Simulation summary

Task: estimate the DD-r2SCAN result for nitrogen in an interstitial position in baddeleyite-type HfO2 (net spin 0 μB at charge +1 and 1 μB at charge 0, in a metastable form at charge 0) (remark: depends on the cell's size; the host also self-traps holes; such values missed their lab check).
Answer: vertical emission energy if radiative (hole capture at charge 0) 5.00 eV